Calculated properties

crystal & space group & system & functional & remark & result \\
\hline
O6PtSr4 & No. 167 & - & r2SCAN & - & elastic compliance sum S11 + S12 at 0 K 5.21 1/TPa; elastic compliance S13 at 0 K -1.55 1/TPa; elastic compliance S33 at 0 K 5.63 1/TPa \\
Ge2PtS2Te2 & No. 12 & - & r²SCAN+rVV10 & - & DOS-weighted average phonon frequency ωav 168 1/cm; Debye characteristic temperature from the first moment of the phonon spectrum 323 K; width of the largest phonon bandgap 28 1/cm; zero-point energy 31.3 meV per atom; cv at 298 K 0.248 J g⁻¹ K⁻¹ \\
Ag3CuS2 & No. 88 & - & r2SCAN & - & high-frequency dielectric constant 8.74; ionic dielectric constant 7.68; index of refraction 2.96; linear birefringence 0.040; normal-incidence reflectance below the band gap 0.245; optical polarizability 19.8 Å³ per formula unit \\
CoSSn & No. 31 & - & r2SCAN & - & electronic density of states N(EF) with SO coupling 0.41 per eV per atom \\
ordered CrSe0.5S1.5 & No. 156 & - & r²SCAN+rVV10 & - & lattice vibrational free energy at 50 K 48 meV per atom; lattice vibrational free energy at 100 K 46 meV per atom; lattice vibrational free energy at 200 K 34 meV per atom; lattice vibrational free energy at 298 K 14 meV per atom; lattice vibrational free energy at 600 K -89 meV per atom; lattice vibrational free energy at 1000 K -283 meV per atom \\
InSbSe4 & No. 10 & electron transport & r²SCAN + spin-orbit coupling & The undoped crystal's own electrons and holes change the coefficient by 10 μV/K or more up to 10²⁰ per cm³ at 300 K, up to 10²⁰ at 600 K and up to 10²⁰ at 900 K, and the second set's often at heavier doping and lower temperature too. Those values, of which some even have their sign reversed, hang on the overlap, and on giving electrons and holes the same relaxation time. r2SCAN can close a real gap. HSE06 gives these bands a gap of 0.11 eV & Seebeck coefficient at 600 K and a carrier concentration of 1e+18 cm⁻³ 6 uV/K; Seebeck coefficient at 600 K and a carrier concentration of 1e+19 cm⁻³ 4 uV/K; Seebeck coefficient at 600 K and a carrier concentration of 1e+20 cm⁻³ -11 uV/K; Seebeck coefficient at 600 K and a carrier concentration of 1e+21 cm⁻³ -48 uV/K \\
Cs4CuK2O8Si2 & No. 136 & - & r2SCAN & - & lattice vibrational free energy at 50 K 56 meV per atom; lattice vibrational free energy at 100 K 52 meV per atom; lattice vibrational free energy at 200 K 34 meV per atom; lattice vibrational free energy at 298 K 8 meV per atom; lattice vibrational free energy at 600 K -110 meV per atom; lattice vibrational free energy at 1000 K -322 meV per atom \\
OSb2Se2 & No. 12 & evaluated at temperature T = 300 K & r²SCAN+rVV10 & - & ω at 50% κph accumulation (100 nm grains) 48 1/cm; ω at 90% κph accumulation (100 nm grains) 338 1/cm \\
Sr2PbZrO6 & P21/c & - & r2SCAN & - & RMS atomic displacement (Sr, a axis, 298 K) 0.086 Å; rms displacement of Sr along the b axis at 298 K 0.087 Å; root mean square atomic displacement (Sr, ∥ c, 298 K) 0.087 Å; RMS atomic displacement (Pb, a axis, 298 K) 0.058 Å; rms displacement of Pb along the b axis at 298 K 0.057 Å; root mean square atomic displacement (Pb, ∥ c, 298 K) 0.057 Å \\
CoSi3Tb & No. 107 & positive charge carriers (holes) & r²SCAN + spin-orbit coupling & The undoped crystal's own electrons and holes change the coefficient by 10 μV/K or more up to 10²¹ per cm³ at 300 K, up to 10²¹ at 600 K and up to 10²¹ at 900 K, and the second set's often at heavier doping and lower temperature too. Those values, of which some even have their sign reversed, hang on the overlap, and on giving electrons and holes the same relaxation time & Seebeck coefficient at 900 K and a carrier concentration of 1e+18 cm⁻³ -1 uV/K; Seebeck coefficient at 900 K and a carrier concentration of 1e+19 cm⁻³ -1 uV/K; Seebeck coefficient at 900 K and a carrier concentration of 1e+20 cm⁻³ -1 uV/K; Seebeck coefficient at 900 K and a carrier concentration of 1e+21 cm⁻³ 1 uV/K \\
PZT 75/25 (Pb4Zr3TiO12) & No. 6 & - & r2SCAN & - & largest component of the Pockels tensor 18.0 pm/V; maximum electro-optic figure of merit n³r 232 pm/V; max. EO figure of merit n³r/εr (εr parallel to the field) 6.19 pm/V \\
BaMnO6Te & No. 149 & - & r²SCAN+U & - & pressure derivative of the highest mode frequency 4.9 cm-1/GPa; γi of the highest-frequency mode 0.70; min. Grüneisen γ (modes ≥ 50 cm-1) -0.16; bulk modulus 98 GPa \\
stibioclaudetite (SbAsO3) & P21/c & electrons & r²SCAN + spin-orbit coupling & - & Seebeck coefficient at 900 K and a carrier concentration of 1e+18 cm⁻³ -721 uV/K; Seebeck coefficient at 900 K and a carrier concentration of 1e+19 cm⁻³ -523 uV/K; Seebeck coefficient at 900 K and a carrier concentration of 1e+20 cm⁻³ -326 uV/K; Seebeck coefficient at 900 K and a carrier concentration of 1e+21 cm⁻³ -145 uV/K \\
As2SeS2 & P21/c & holes & r²SCAN + spin-orbit coupling & The undoped crystal's own electrons and holes change the coefficient by 10 μV/K or more up to 10¹⁸ per cm³ at 900 K, and the second set's often at heavier doping and lower temperature too. Those values hang on the gap, and on giving electrons and holes the same relaxation time. r2SCAN usually makes a gap too narrow. HSE06 gives these bands a gap of 1.80 eV & Seebeck coefficient at 600 K and a carrier concentration of 1e+18 cm⁻³ 659 uV/K; Seebeck coefficient at 600 K and a carrier concentration of 1e+19 cm⁻³ 461 uV/K; Seebeck coefficient at 600 K and a carrier concentration of 1e+20 cm⁻³ 269 uV/K; Seebeck coefficient at 600 K and a carrier concentration of 1e+21 cm⁻³ 106 uV/K \\
Ba3Cl2In2O5 & No. 139 & - & r2SCAN & - & high-frequency dielectric constant 3.85; ionic dielectric constant 20.4; index of refraction 1.96; linear birefringence 0.055; normal-incidence reflectance below the band gap 0.106; optical polarizability 26.5 Å³ per formula unit \\
O24P6SSr10 & No. 147 & - & HSE06 & - & high-frequency dielectric constant 2.78; index of refraction 1.67; linear birefringence 0.006; normal-incidence reflectance below the band gap 0.063; optical polarizability 53.7 Å³ per formula unit \\